Computed values

compound  symmetry  system  functional  remark  magnetic moment [μB per atom]
AgNiF4  P21/c  spins up-down-up-down  PBEsol+U  -  0.0
rutile vanadium dioxide  P4₂/mnm  +3% shear strain between [001] and [100]  PBEsol  -  0.3
intermetallic FeCo₁₅Ni₄  P4/mmm  -  vdW-DF2  -  1.5
CrRh2Pb  I4/mmm  +1% biaxial strain in the (001) plane  r2SCAN  -  0.0
intermetallic MgNi₅  P6̄2m  -  MS-PBEl  -  0.4
intermetallic Ce₄Pt₃Au  Pmm2  on the lattice of La4Pt3Au  PBEsol  -  0.4
intermetallic VAg₄  C2/m  -  HSE06  -  0.0
yttrium manganese zirconium sulfide (Y₂MnZrS₆)  R3  spins up-up-down  HSE06  -  0.2
intermetallic FeNi₃Cu₄  I4/mmm  at 15 GPa  PBEsol  -  0.5
STeV  I2₁2₁2₁  -  SCAN+rVV10  -  0.3
intermetallic TaRhCoZn  F4̄3m  +3.6% biaxial strain in the (110) plane, other dimensions held  r2SCAN  -  0.3
intermetallic Mn₅Ga  Cmmm  -  MS-B86bl  doubtful  0.4
vanadium platinum sulfide (VPtS₄)  P2/m  on the lattice of NbPtS4  rev-vdW-DF2  -  0.2
F₂NiS₂  C2/m  -  OFR2  -  0.4
intermetallic FeCo₃Zn₄  P4/mmm  on the lattice of FeCo3Al4  PBEsol  -  0.4
iron(II) sulfide  P6̄m2  -  PBEsol+SOC  not the ground state  1.1